## CH3CNCH3 adsorbed on CsCl-type RuSi(110) with Ru/Si termination
RPBE//rev-vdW-DF2 results
remark: the same calculation in rev-vdW-DF2 missed its lab check
E_f [CH4(g)/NH3(g)/H2(g) reference]: 3.85 eV

## the reaction SiFI* → SiI* + F* on Si-terminated C54-TiSi2(111)
optB88-vdW//rev-vdW-DF2 results
remark: the same calculation in rev-vdW-DF2 missed its lab check
E_a from the adsorbed reactant: 0.81 eV